monoclinic ZrO2 (P21/c), Co on Zr's site, charge -2, spin 3/2, about C1 symmetry, nucleus: Zr with 7 O at 1.97 to 2.34 Å, 3.85 Å from the atom with the most spin / HSE06 (remark: not checked against measurements) / ⁹¹Zr quadrupole coupling constant C$_{Q}$ -23.0 MHz / electric field gradient asymmetry parameter 0.41